Calculated properties

We ran HSE06 on the (101) surface of YSeF (space group P4/nmm) (10.1 Å film) and found that its surface energy is 0.75 J/m2.
When the (11-20) facet of CsPbBiCl6 (space group P312) (film thickness 14.6 Å) is calculated with r2SCAN+rVV10, the surface energy is 0.18 J/m2.
When substitutional Ga on the Si site in Ti3FeAl3Si2 (space group P31m) (substituted fraction x = 1/6) is calculated with HSE12s, the density of states within about 0.4 eV of the Fermi level is 0.399 states/eV per atom.
When MoAl (space group Fd-3m) is calculated with r2SCAN+SOC (remark: doubtful: it includes the strain energy of another functional's geometry), the energy of formation is -0.24 eV/atom.
When a neutral Zn-on-Se antisite (site 5 of 6) in Cd5ZnSe6 (space group P3m1) (36-atom cell) is calculated with DSH (remark: doubtful: the moment doesn't fit the electron count, so bands are partly filled on this k-mesh), the calculated widest gap near the Fermi level is 0.927 eV, the calculated gap between filled and empty levels is 0.000 eV, the net spin moment of the cell is 1.5 μB and the largest spin moment on one atom is 0.190 μB.
When the (110) surface of Sc5AuAl4 (space group P4/mmm) (4.8 Å film) is calculated with HSE06, the density of states within about 0.2 eV of the Fermi level is 0.638 states/eV per atom.
We ran PET-OMAD-S (machine-learned potential) on La3Y2Au3 (space group Immm) and found that its energy of formation is -0.62 eV/atom.
We ran PBEsol on Pb6Sn2Se2AsTe5 (space group R3m) (middle dopant pair) (remark: doubtful: the cell, or its vacuum, may be too small for this result) and found that its interaction energy of the pair (negative for attraction) is 0.208 eV.
We ran DD-RSH-CAM on substitutional In on the B site in hexagonal Mg3BN3 (substituted fraction x = 1/8) and found that its calculated widest gap near the Fermi level is 3.369 eV and its calculated gap between filled and empty levels is 3.369 eV.
We ran r2SCAN+rVV10 on substitutional Mg on the In site in In2Ga2AlAs5 (space group I-4m2) (substituted fraction x = 1/6) and found that its substitution energy is 0.18 eV.
We ran r2SCAN on the (100) facet of HfTiB4 (space group I-4m2) (film thickness 8.0 Å) and found that its surface energy is 3.78 J/m2.
We ran OFR2 on substitutional Pd on the Pt site in PtCuAl (space group P-3m1) (substituted fraction x = 1/12) (remark: doubtful: it includes the strain energy of another functional's geometry) and found that its substitution energy is 0.29 eV.